Computed values

r2SCAN with spin-orbit coupling predicts that 1T-PtSe2 has an Eg (r2SCAN+SOC) of 0.00 eV and a r2SCAN topological gap of 0.00 eV.
r2SCAN with spin-orbit coupling gives cubic AuHgP [F-43m] an Eg (r2SCAN+SOC) of 0.00 eV and a r2SCAN topological gap of 0.00 eV.
r2SCAN with spin-orbit coupling predicts that monoclinic BiSe2 [C2/m] has an Eg (r2SCAN+SOC) of 0.16 eV and a r2SCAN topological gap of 0.00 eV.
r2SCAN with spin-orbit coupling gives Na2CdSn [P63/mmc] an Eg (r2SCAN+SOC) of 0.00 eV and a r2SCAN topological gap of 0.00 eV.
r2SCAN with spin-orbit coupling predicts that orthorhombic Cs2Hg2BiSb [Pmm2] has an Eg (r2SCAN+SOC) of 0.54 eV and a r2SCAN topological gap of 0.54 eV.
r2SCAN with spin-orbit coupling gives CdPo [F-43m] an Eg (r2SCAN+SOC) of 0.00 eV and a r2SCAN topological gap of 0.00 eV.
r2SCAN with spin-orbit coupling predicts that tetragonal HgPbP2 [I-42d] has an Eg (r2SCAN+SOC) of 0.00 eV.
r2SCAN with spin-orbit coupling gives orthorhombic Cu2GeSe3 an Eg (r2SCAN+SOC) of 0.00 eV and a r2SCAN topological gap of 0.00 eV.
r2SCAN with spin-orbit coupling gives hexagonal KSrBi [P63/mmc] an Eg (r2SCAN+SOC) of 0.19 eV and a r2SCAN topological gap of 0.00 eV.
r2SCAN with spin-orbit coupling predicts that trigonal Pt2Te3 [P-3m1] has an Eg (r2SCAN+SOC) of 0.00 eV.
r2SCAN with spin-orbit coupling predicts that kawazulite (Bi2Te2Se) has an Eg (r2SCAN+SOC) of 0.23 eV and a r2SCAN topological gap of 0.23 eV.
r2SCAN with spin-orbit coupling gives BaTlGeH [P3m1] an Eg (r2SCAN+SOC) of 0.46 eV.
r2SCAN with spin-orbit coupling gives ZnP4 [P21/c] an Eg (r2SCAN+SOC) of 0.18 eV.
r2SCAN with spin-orbit coupling gives rhombohedral BiInSe [R-3m] an Eg (r2SCAN+SOC) of 0.00 eV and a r2SCAN topological gap of 0.00 eV.
r2SCAN with spin-orbit coupling gives InTe [P-3m1] an Eg (r2SCAN+SOC) of 0.47 eV and a r2SCAN topological gap of 0.00 eV.
r2SCAN with spin-orbit coupling predicts that rock-salt ZrC [Fm-3m] has an Eg (r2SCAN+SOC) of 0.00 eV and a r2SCAN topological gap of 0.00 eV.
r2SCAN with spin-orbit coupling gives rhombohedral SnTe [R-3m] an Eg (r2SCAN+SOC) of 0.10 eV.
r2SCAN with spin-orbit coupling gives CsHgBi [P-6m2] an Eg (r2SCAN+SOC) of 0.78 eV.
r2SCAN with spin-orbit coupling predicts that tetragonal HgZnTe2 [I-42d] has an Eg (r2SCAN+SOC) of 0.37 eV and a r2SCAN topological gap of 0.00 eV.
r2SCAN with spin-orbit coupling predicts that tetragonal KBiTe [P4/nmm] has an Eg (r2SCAN+SOC) of 0.00 eV and a r2SCAN topological gap of 0.00 eV.
r2SCAN with spin-orbit coupling predicts that skippenite (Bi2TeSe2) [R-3m] has an Eg (r2SCAN+SOC) of 0.09 eV.